Within r2SCAN, tetragonal HfZn (P4/nmm, tetragonal) is found to have a density of states within about 0.2 eV of the Fermi level of 0.611 states/eV per atom and a mean Fermi velocity of 3.795 10⁵ m/s. orthorhombic TaNbRu (Fmm2, orthorhombic) was studied in LDA (remark: doubtful: it includes the strain energy of another functional's geometry), where its energy of mixing from Ta2Ru and Nb2Ru in the I4/mmm structure equals -2.152 meV/atom. rhombohedral NiPt (R-3m, rhombohedral) (+1.5% biaxial strain in the (10-10) plane) was studied in CHGNet 0.3.0 (machine-learned potential), where its energy relative to the unstrained cell equals 3.316 meV/atom and its mean in-plane stress, positive in tension equals 2.891 GPa. Experiment gives YOF (P4/nmm) a = 3.938, c = 5.47 Å (γ, PbFCl type). Experiment gives YOF (rhombohedral, R-3m) a density of 5.23 g/cm³ (powder, X-ray density, X-ray diffraction). tetragonal yttrium oxide fluoride was studied in r2SCAN, where its lattice constant a equals 3.833 Å, its lattice constant c equals 5.450 Å, its density equals 5.138 g/cm³, its mean distance to the nearest neighbour equals 2.317 Å and its mean distance from Y to its 8 nearest neighbours equals 2.358 Å. Zn4SeTe3 (Cmmm) was studied in PBEsol, where its energy of formation equals -0.21 eV per atom. Within HSE06, trigonal Na2PbSe2 (P-3m1, trigonal) is found to have a calculated smallest direct gap of 2.297 eV. rhombohedral TaMo4 (R-3m, rhombohedral) was studied in HISS, where its volume equals 15.8 Å³ per atom. monoclinic PdCu2 (C2/m, monoclinic) (at 2 GPa) was studied in HSE06, where its density of states within about 0.2 eV of the Fermi level equals 0.209 states/eV per atom.